First-principles data

tetragonal MnFeNi₂ [I4/mmm, #139]
functional: PET-OMat-S (machine-learned potential)
heat of formation: 0.0 eV atom⁻¹

tetragonal ZrTaCN [P4/mmm, #123]
functional: DFT (PBEsol)
heat of formation: -1.3 eV atom⁻¹

Rb2Au6P2IBr [P3m1], 1 + 1 superlattice
functional: AM05
heat of formation: -0.2 eV atom⁻¹

trigonal Gd₂LaYO₆ [P3m1, #156], periodic 2/2 multilayer
functional: SevenNet-l3i5 (machine-learned potential)
heat of formation: -3.4 eV atom⁻¹

SrPbBiTaO6 [Amm2], 2 + 2 superlattice
functional: DFT (PBEsol)
heat of formation: -2.0 eV atom⁻¹

Sc2TaNbO8 [P2], 1 + 1 superlattice
functional: MACE-MPA-0 (machine-learned potential)
heat of formation: -3.3 eV atom⁻¹

trigonal ordered Ba₀.₅Sr₀.₅PtAs₀.₅P₀.₅ [P3̄m1, #164], periodic 2/2 multilayer
functional: PET-OMat-S (machine-learned potential)
heat of formation: -1.0 eV atom⁻¹

Pb2CSi [P-4m2]
functional: r2SCAN meta-GGA
heat of formation: 1.0 eV atom⁻¹